Formula; Case; Functional; Remark; Result
a-InGaZnO (In:Ga:Zn = 3:1:1); In atom (bonded to 5 O at 2.07 to 2.20 Å), pristine, quenched model 6; HSE06 on r2SCAN geometries; "such values missed their lab check, which had only other elements; a learned potential made the glass"; quadrupole coupling C_Q of ¹¹⁵In 233 MHz
a-InGaZnO (In:Ga:Zn = 2:1:3); "In atom (bonded to 5 O; to 6 O without the defect; 2.47 Å from the defect) at an O vacancy holding one H (charge -1; as H on metal; the missing O was bonded to 2 In and 2 Zn; nearest metals Zn at 1.5 Å, In at 1.7 Å, Zn at 2.1 Å, In at 2.5 Å and In at 3.5 Å)"; r2SCAN; "such values missed their lab check, which had only other elements; a learned potential made the glass; it may ionize in a larger cell; metals trap two of the electrons, and in HSE06 such forms are almost never as stable as charge +1"; "quadrupole coupling C_Q of ¹¹⁵In 191 MHz; field-gradient asymmetry η 0.86"
a-InGaZnO (In:Ga:Zn = 1:3:2); "In atom (bonded to 5 O; 3.37 Å from the defect) at an O vacancy (charge 0; the missing O was bonded to 1 In and 2 Zn; nearest metals Zn at 1.8 Å, In at 1.8 Å, Zn at 1.8 Å, In at 3.4 Å and In at 3.4 Å)"; r2SCAN; "such values missed their lab check, which had only other elements; a learned potential made the glass"; "quadrupole coupling C_Q of ¹¹⁵In -221 MHz; field-gradient asymmetry η 0.62"
a-InGaO (In:Ga = 2:1); "In atom (bonded to 6 O; 3.02 Å from the defect) at an O vacancy (charge 0; the missing O was bonded to 1 In and 2 Ga; nearest metals Ga at 1.5 Å, In at 2.1 Å, Ga at 2.1 Å, In at 3.0 Å and In at 3.5 Å)"; HSE06 on r2SCAN geometries; "such values missed their lab check, which had only other elements; a learned potential made the glass"; quadrupole coupling C_Q of ¹¹⁵In -230 MHz
a-InGaZnO (In:Ga:Zn = 3:1:2); "In atom (neighbours O at 2.14, 2.23, 2.24, 2.24 and 2.42 Å; H at 1.81 Å; nearest metal Zn at 3.01 Å; 1.8 Å from the defect) at an O vacancy with one H 2.1 Å away (charge -1; as H on metal; the missing O was bonded to 3 In; the metals nearest to the vacant site are In at 1.8 Å, In at 2.1 Å, In at 2.5 Å, In at 3.7 Å and In at 3.7 Å)"; LAK on r2SCAN geometries; "such values missed their lab check, which had only other elements; a learned potential made the glass; the structure isn't a minimum in HSE06; it may ionize in a larger cell; metals trap two of the electrons, and in HSE06 such forms are almost never as stable as charge +1"; "quadrupole coupling C_Q of ¹¹⁵In 307 MHz; field-gradient asymmetry η 0.54"
a-InGaZnO (In:Ga:Zn = 2:1:1); "In atom (bonded to 5 O; to 6 O without the defect; 2.84 Å from the defect) at an O vacancy with one H 2.6 Å away (charge -1; as H on metal; the missing O was bonded to 3 In; the metals nearest to the vacant site are In at 1.7 Å, In at 1.8 Å, In at 2.3 Å, In at 3.1 Å and Ga at 3.4 Å)"; r2SCAN; "such values missed their lab check, which had only other elements; a learned potential made the glass; it may ionize in a larger cell; metals trap two of the electrons, and in HSE06 such forms are almost never as stable as charge +1"; "quadrupole coupling C_Q of ¹¹⁵In 250 MHz; field-gradient asymmetry η 0.23"
a-InZnO (In:Zn = 1:1); "In atom (neighbours O at 2.07, 2.11, 2.17 and 2.22 Å; H at 1.88 Å; nearest metal Zn at 3.01 Å; 1.88 Å from the defect) at interstitial H (charge -1; as H on metal; nearest metals In at 1.9 Å, Zn at 2.0 Å, In at 2.2 Å, In at 3.0 Å and In at 3.4 Å)"; r2SCAN; "such values missed their lab check, which had only other elements; a learned potential made the glass; usually not the lowest form at this charge; includes a lasting rearrangement of the glass"; "quadrupole coupling C_Q of ¹¹⁵In 243 MHz; field-gradient asymmetry η 0.45"
a-InZnO (In:Zn = 5:1); "In atom (bonded to 5 O; to 6 O without the defect; 2.63 Å from the defect) at an O vacancy (charge +2; the missing O was bonded to 4 In; nearest metals In at 2.1 Å, In at 2.4 Å, In at 2.6 Å, In at 3.1 Å and In at 3.1 Å)"; LAK on r2SCAN geometries; "such values missed their lab check, which had only other elements; a learned potential made the glass"; quadrupole coupling C_Q of ¹¹⁵In 169 MHz
amorphous In-Zn oxide (In:Zn = 2:1); "In atom (bonded to 5 O; to 6 O without the defect; 2.42 Å from the defect) at an O vacancy holding two H (charge +2; as one H on metal and a hydroxyl; the missing O was bonded to 4 In; nearest metals In at 1.9 Å, In at 2.4 Å, In at 2.5 Å, In at 2.9 Å and Zn at 3.5 Å)"; HSE06 on r2SCAN geometries; "such values missed their lab check, which had only other elements; a learned potential made the glass"; quadrupole coupling C_Q of ¹¹⁵In 178 MHz
a-InGaZnO (In:Ga:Zn = 2:1:2); "In atom (bonded to 6 O; to 7 O without the defect; 3.44 Å from the defect) at interstitial H (charge -1; as H on metal; nearest metals In at 1.8 Å, In at 2.2 Å, Ga at 2.7 Å, Zn at 2.8 Å and Ga at 2.9 Å)"; r2SCAN; "such values missed their lab check, which had only other elements; a learned potential made the glass; usually not the lowest form at this charge; the sign means little, as η is near 1"; "quadrupole coupling C_Q of ¹¹⁵In -96 MHz; field-gradient asymmetry η 0.99"
a-InGaO (In:Ga = 1:1); "In atom (bonded to 4 O; 3.51 Å from the defect) at an O vacancy (charge 0; the missing O was bonded to 1 In and 2 Ga; nearest metals Ga at 1.5 Å, Ga at 1.7 Å, In at 2.3 Å, In at 3.5 Å and In at 3.6 Å)"; r2SCAN; "such values missed their lab check, which had only other elements; a learned potential made the glass"; "quadrupole coupling C_Q of ¹¹⁵In 319 MHz; field-gradient asymmetry η 0.82"
a-InGaZnO4 cooled at a rate of 3 × 10¹² K/s; "In atom (bonded to 5 O; 2.83 Å from the defect) at an O vacancy with one H 3.4 Å away (charge -1; as H on metal; the missing O was bonded to 2 Ga and 2 Zn; the metals nearest to the vacant site are Zn at 1.3 Å, Zn at 1.6 Å, Ga at 2.3 Å, In at 2.8 Å and Ga at 3.2 Å)"; LAK on r2SCAN geometries; "such values missed their lab check, which had only other elements; a learned potential made the glass; it may ionize in a larger cell; metals trap two of the electrons, and in HSE06 such forms are almost never as stable as charge +1; the sign means little, as η is near 1"; quadrupole coupling C_Q of ¹¹⁵In -141 MHz
a-InGaZnO (In:Ga:Zn = 4:2:3); "In atom (bonded to 5 O; to 6 O without the defect; 2.67 Å from the defect) at an O vacancy (charge +2; the missing O was bonded to 2 In, 1 Ga and 1 Zn; nearest metals In at 2.1 Å, Zn at 2.3 Å, Ga at 2.5 Å, In at 2.7 Å and In at 3.4 Å)"; LAK on r2SCAN geometries; "such values missed their lab check, which had only other elements; a learned potential made the glass"; quadrupole coupling C_Q of ¹¹⁵In 302 MHz
a-InGaZnO (In:Ga:Zn = 4:1:1); In atom (bonded to 5 O at 2.07 to 2.21 Å), pristine, quenched model 5; HSE06 on r2SCAN geometries; "such values missed their lab check, which had only other elements; a learned potential made the glass"; quadrupole coupling C_Q of ¹¹⁵In 250 MHz
a-InZnO (In:Zn = 1:2); "In atom (bonded to 6 O; 3.93 Å from the defect) at an O vacancy (charge +2; the missing O was bonded to 4 Zn; nearest metals Zn at 2.0 Å, Zn at 2.4 Å, Zn at 2.8 Å, Zn at 2.8 Å and Zn at 3.1 Å)"; r2SCAN; "such values missed their lab check, which had only other elements; a learned potential made the glass; includes a lasting rearrangement of the glass"; "quadrupole coupling C_Q of ¹¹⁵In -104 MHz; field-gradient asymmetry η 0.60"
a-InGaZnO (In:Ga:Zn = 1:3:6); "In atom (bonded to 5 O; 3.53 Å from the defect) at an O vacancy holding two H (charge 0; as two H on metals; the missing O was bonded to 4 Zn; nearest metals Zn at 1.8 Å, Zn at 2.1 Å, Zn at 2.4 Å, Zn at 2.8 Å and Ga at 3.4 Å)"; HSE06 on r2SCAN geometries; "such values missed their lab check, which had only other elements; a learned potential made the glass; the sign means little, as η is near 1"; quadrupole coupling C_Q of ¹¹⁵In -194 MHz
amorphous In-Ga-Zn oxide (In:Ga:Zn = 3:2:1); "In atom (bonded to 6 O; 3.12 Å from the defect) at interstitial H (charge +1; as a hydroxyl; nearest metals In at 2.4 Å, In at 2.6 Å, Ga at 3.0 Å, In at 3.1 Å and In at 3.3 Å)"; LAK on r2SCAN geometries; "such values missed their lab check, which had only other elements; a learned potential made the glass"; quadrupole coupling C_Q of ¹¹⁵In 152 MHz
a-InGaZnO (In:Ga:Zn = 10:1:1); In atom (bonded to 5 O at 2.02 to 2.32 Å), pristine, quenched model 7; HSE06 on r2SCAN geometries; "such values missed their lab check, which had only other elements; a learned potential made the glass"; quadrupole coupling C_Q of ¹¹⁵In 251 MHz
a-InGaZnO (In:Ga:Zn = 5:1:6); "In atom (bonded to 6 O; 3.74 Å from the defect) at an O vacancy holding two H (charge 0; as two H on metals; the missing O was bonded to 1 In and 2 Zn; nearest metals Zn at 1.9 Å, In at 2.1 Å, Zn at 2.1 Å, Zn at 2.8 Å and Zn at 3.0 Å)"; r2SCAN; "such values missed their lab check, which had only other elements; a learned potential made the glass; includes a lasting rearrangement of the glass"; "quadrupole coupling C_Q of ¹¹⁵In 122 MHz; field-gradient asymmetry η 0.48"
a-InGaZnO (In:Ga:Zn = 1:1:4); "In atom (bonded to 5 O; 2.92 Å from the defect) at interstitial H (charge -1; as H on metal; nearest metals Zn at 1.6 Å, Zn at 1.7 Å, In at 2.9 Å, In at 2.9 Å and Zn at 3.0 Å)"; r2SCAN; "such values missed their lab check, which had only other elements; a learned potential made the glass; usually not the lowest form at this charge"; "quadrupole coupling C_Q of ¹¹⁵In -258 MHz; field-gradient asymmetry η 0.50"
amorphous In2O3 (a-In2O3); In atom (bonded to 5 O at 2.07 to 2.32 Å), pristine, quenched model 5; r2SCAN; "such values missed their lab check, which had only other elements; a learned potential made the glass; the sign means little, as η is near 1"; "quadrupole coupling C_Q of ¹¹⁵In 97 MHz; field-gradient asymmetry η 0.95"
a-InGaZnO (In:Ga:Zn = 1:1:2); "In atom (bonded to 6 O; 3.97 Å from the defect) at an O vacancy with one H 2.4 Å away (charge -1; as H on metal; the missing O was bonded to 1 In, 1 Ga and 2 Zn; the metals nearest to the vacant site are Zn at 1.5 Å, Zn at 1.6 Å, In at 2.0 Å, Ga at 3.0 Å and Ga at 3.6 Å)"; HSE06 on r2SCAN geometries; "such values missed their lab check, which had only other elements; a learned potential made the glass; it may ionize in a larger cell; metals trap two of the electrons, and in HSE06 such forms are almost never as stable as charge +1; includes a lasting rearrangement of the glass"; quadrupole coupling C_Q of ¹¹⁵In -265 MHz
a-InGaO (In:Ga = 3:1); "In atom (bonded to 6 O; 3.86 Å from the defect) at interstitial H (charge -1; as H on metal; nearest metals In at 1.8 Å, In at 2.0 Å, Ga at 2.9 Å, In at 3.1 Å and In at 3.3 Å)"; HSE06 on r2SCAN geometries; "such values missed their lab check, which had only other elements; a learned potential made the glass; usually not the lowest form at this charge"; quadrupole coupling C_Q of ¹¹⁵In -150 MHz
a-InGaO (In:Ga = 1:2); "In atom (bonded to 6 O; to 7 O without the defect; 2.32 Å from the defect) at an O vacancy (charge 0; the missing O was bonded to 3 In and 1 Ga; nearest metals In at 1.7 Å, Ga at 2.1 Å, In at 2.3 Å, In at 2.4 Å and Ga at 3.0 Å)"; r2SCAN; "such values missed their lab check, which had only other elements; a learned potential made the glass"; "quadrupole coupling C_Q of ¹¹⁵In 122 MHz; field-gradient asymmetry η 0.55"